Calculated properties

F (Pbca, No. 61) by r2SCAN+D3(BJ) (remark: doubtful: it relaxed to a cell whose proportions differ from the given one's by over 8%) -> directionally averaged hole effective mass (harmonic mean) 8.530 m0